Simulation summary

Cu6TaNbS8 (P-4m2), CB electrons by HSE06 + spin-orbit coupling -> thermoelectric power at 600 K and a carrier density of 1e+18 cm⁻³ -681 μV/K, thermoelectric power at 600 K and a carrier density of 1e+19 cm⁻³ -483 μV/K, thermoelectric power at 600 K and a carrier density of 1e+20 cm⁻³ -290 μV/K, thermoelectric power at 600 K and a carrier density of 1e+21 cm⁻³ -118 μV/K
NaNb3O8 (Ibam), free holes by HSE06 + spin-orbit coupling -> thermoelectric power at 600 K and a carrier density of 1e+18 cm⁻³ 750 μV/K, thermoelectric power at 600 K and a carrier density of 1e+19 cm⁻³ 551 μV/K, thermoelectric power at 600 K and a carrier density of 1e+20 cm⁻³ 353 μV/K, thermoelectric power at 600 K and a carrier density of 1e+21 cm⁻³ 155 μV/K
ordered MoSe0.5S1.5 (P3m1), CB electrons by HSE06 + spin-orbit coupling -> thermoelectric power at 600 K and a carrier density of 1e+18 cm⁻³ -599 μV/K, thermoelectric power at 600 K and a carrier density of 1e+19 cm⁻³ -401 μV/K, thermoelectric power at 600 K and a carrier density of 1e+20 cm⁻³ -208 μV/K, thermoelectric power at 600 K and a carrier density of 1e+21 cm⁻³ -89 μV/K
alpha-AlO(OH), CB electrons by HSE06 + spin-orbit coupling -> thermoelectric power at 600 K and a carrier density of 1e+18 cm⁻³ -466 μV/K, thermoelectric power at 600 K and a carrier density of 1e+19 cm⁻³ -271 μV/K, thermoelectric power at 600 K and a carrier density of 1e+20 cm⁻³ -104 μV/K